Computed values

At the HSE level, Ca on Zr's site next to Ta on Zr's site in monoclinic ZrO2 (space group P21/c) (charge 0, spin 1/2, about C1 symmetry, nucleus: Zr with 7 O at 2.04 to 2.27 Å, 2.13 Å from the atom with the most spin) (remark: this charge is never the stable one; the isotropic part is numerically unsure by about 3 MHz; the isotropic part lacks core polarization) shows a principal ⁹¹Zr hyperfine value (smallest in size) of 11.0 MHz, a principal ⁹¹Zr hyperfine value (middle in size) of 11.6 MHz and a principal ⁹¹Zr hyperfine value (largest in size) of 13.1 MHz.